Computed values

Formula & Symmetry & Method & Remark & Result \\
\hline
SnGe3S4 & Pm & HSE06 with spin–orbit coupling & - & undoped Seebeck coefficient (best conducting, 900 K) -382 μV/K; undoped Seebeck coefficient (second, 900 K) -556 μV/K; undoped Seebeck coefficient (third, 900 K) 213 μV/K \\
Mg2HfZrN4 & P2/m & r²SCAN with spin–orbit coupling & - & undoped Seebeck coefficient (best conducting, 900 K) -444 μV/K; undoped Seebeck coefficient (second, 900 K) -442 μV/K; undoped Seebeck coefficient (third, 900 K) -327 μV/K \\
Be1 Cu2 Ge1 S4 & I$\bar{4}$2m, no. 121 & HSE06 with spin–orbit coupling & - & undoped Seebeck coefficient (a, 900 K) -373 μV/K; undoped Seebeck coefficient (c, 900 K) 444 μV/K \\
Ag2BiScSe4 & P2/m & r²SCAN with spin–orbit coupling & The undoped crystal's own electrons and holes change the coefficient by 10 μV/K or more up to 10¹⁸ per cm³ at 600 K and up to 10¹⁹ at 900 K, and the second set's often at heavier doping and lower temperature too. Those values hang on the gap, and on giving electrons and holes the same relaxation time. r2SCAN usually makes a gap too narrow. HSE06 gives these bands a gap of 0.70 eV & undoped Seebeck coefficient (third, 300 K) -303 μV/K; undoped Seebeck coefficient (third, 600 K) -158 μV/K; undoped Seebeck coefficient (third, 900 K) -40 μV/K \\
delafossite CuTaN$_2$ & - & r²SCAN with spin–orbit coupling & The undoped crystal's own electrons and holes change the coefficient by 10 μV/K or more up to 10¹⁸ per cm³ at 600 K and up to 10¹⁹ at 900 K, and the second set's often at heavier doping and lower temperature too. Those values hang on the gap, and on giving electrons and holes the same relaxation time. r2SCAN usually makes a gap too narrow. HSE06 gives these bands a gap of 1.45 eV & undoped Seebeck coefficient (600 K) -63 μV/K; undoped Seebeck coefficient (900 K) -97 μV/K \\
Bi4MgO8 & P-1 & HSE06 with spin–orbit coupling & - & undoped Seebeck coefficient (900 K) -458 μV/K \\
Ba1 Ca1 Pb1 & Pnma, no. 62 & r²SCAN with spin–orbit coupling & The undoped crystal's own electrons and holes change the coefficient by 10 μV/K or more up to 10¹⁹ per cm³ at 600 K and up to 10²⁰ at 900 K, and the second set's often at heavier doping and lower temperature too. Those values, of which some even have their sign reversed, hang on the gap, and on giving electrons and holes the same relaxation time. r2SCAN usually makes a gap too narrow. HSE06 gives these bands a gap of 0.38 eV & undoped Seebeck coefficient (a, 300 K) 258 μV/K; undoped Seebeck coefficient (a, 600 K) 108 μV/K; undoped Seebeck coefficient (a, 900 K) 37 μV/K; undoped Seebeck coefficient (b, 300 K) -274 μV/K; undoped Seebeck coefficient (b, 600 K) -160 μV/K; undoped Seebeck coefficient (b, 900 K) -109 μV/K \\
Ag1 Hg2 In1 S4 & I$\bar{4}$2m, no. 121 & HSE06 with spin–orbit coupling & - & undoped Seebeck coefficient (600 K) -561 μV/K; undoped Seebeck coefficient (900 K) -361 μV/K \\